Simulation summary

[r2SCAN with a full core hole] In-Ga-Zn oxide (amorphous, 1:3:2 metal atomic ratio), O atom (neighbours Ga at 1.81 Å (which has 4 O), In at 2.11 Å (5 O), In at 2.34 Å (5 O); 2.06 Å from the defect) at an O vacancy (charge +2; the missing O was bonded to 1 In, 1 Ga and 1 Zn; nearest metals Zn at 1.7 Å, Ga at 2.0 Å, In at 2.3 Å, Ga at 2.6 Å and Ga at 2.8 Å), 1 eV broadening, energy scale calibrated to ZnO's measured peak (remark: such values missed their lab check; a learned potential made the glass): photon energy at which the O K-edge absorption cross section first reaches 0.25 Mb = 531.47 eV, absorption-weighted mean photon energy ⟨E⟩ at the O K edge from 528 to 548 eV = 538.44 eV, energy of the 1st of 3 peaks in the oxygen K-edge X-ray absorption spectrum = 532.8 eV, O K-edge absorption peak energy (2nd of 3 peaks) = 536.3 eV, O K-edge photoabsorption peak location (no. 3 of 3) = 539.0 eV
[r²SCAN] Cl at the metal/ceramic-type coincidence boundary joining Rh(111) to the Si-terminated (111) face of 3C-SiC, one solute atom per 0.75 nm², matched at 4:3 surface cells, rotated by 30°, SiC strained by 0.7% and 0.7% (remark: this method missed its lab check; an idealized interface, with no sites tried inside the SiC; the conductor would break within itself first; includes a transfer of charge that parted faces wouldn't have): change in Griffith work of interfacial separation per solute atom (Rice-Wang, negative if embrittling), solute on the SiC fracture surface = -4.97 eV, change in work of separation per unit area, solute on the SiC fracture surface = -1.06 J m⁻²